Simulation summary

4H-SiC (P63mc), Si on C's site next to Si on C's site, 4H polytype, charge +1, spin 1/2, on the hexagonal site of C and the hexagonal site of C, about Cs symmetry, nucleus: Si with 4 C at 1.86 to 1.89 Å, 3.75 Å from the atom with the most spin, mean of 2 alike by HSE (remark: the isotropic part lacks core polarization) -> isotropic ²⁹Si hyperfine coupling a -2.84 MHz, axial ²⁹Si hyperfine coupling b (A∥ = a + 2b) -0.74 MHz
diamond cubic elemental silicon, magnesium at an interstitial site, charge +1, spin 1/2, about Td symmetry, nucleus: Si with 4 Si at 2.36 Å, 7.09 Å from the atom with the most spin, mean of 4 alike by PBEsol on HSE06 geometries (remark: probably depends on the cell's size; sensitive to the k-mesh; rough, as it's sensitive to the k-mesh; the isotropic part lacks core polarization) -> isotropic ²⁹Si hyperfine coupling a -8.26 MHz, axial ²⁹Si hyperfine coupling b (A∥ = a + 2b) -0.07 MHz
beta-trisilicon tetranitride, pair made of a silicon antisite on the nitrogen site and an oxygen substitutional on nitrogen, charge -1, spin 1/2, on the N site with 3 Si at a mean 1.74 Å and the N site with 3 Si at a mean 1.74 Å, about C1 symmetry, nucleus: Si with 3 N at 1.75 to 1.76 Å and 1 Si at 2.19 Å, 2.86 Å from the atom with the most spin by DD-PBE0 on HSE06 geometries (remark: the isotropic part lacks core polarization) -> isotropic ²⁹Si hyperfine coupling a -35.1 MHz, axial ²⁹Si hyperfine coupling b (A∥ = a + 2b) -2.81 MHz
α-quartz silicon(IV) oxide, pair made of lithium at an interstitial site and a carbon substitutional on oxygen, charge 0, spin 1/2, about C1 symmetry, nucleus: Si with 3 O at 1.61 to 1.62 Å and 1 C at 1.83 Å, 1.83 Å from the atom with the most spin by DD-PBE0 on HSE06 geometries (remark: the isotropic part lacks core polarization) -> isotropic ²⁹Si hyperfine coupling a 48.8 MHz, axial ²⁹Si hyperfine coupling b (A∥ = a + 2b) -1.31 MHz
zinc blende Si0.5Ge0.5, pair made of hydrogen at an interstitial site and a gallium substitutional on silicon, an ordered alloy, charge -1, spin 1/2, about Cs symmetry, nucleus: Si with 4 Ge at 2.38 to 2.40 Å, 8.23 Å from the atom with the most spin by r²SCAN on HSE06 geometries (remark: this charge is never the stable one; probably depends on the cell's size; the isotropic part lacks core polarization) -> isotropic ²⁹Si hyperfine coupling a -19.2 MHz, axial ²⁹Si hyperfine coupling b (A∥ = a + 2b) -0.93 MHz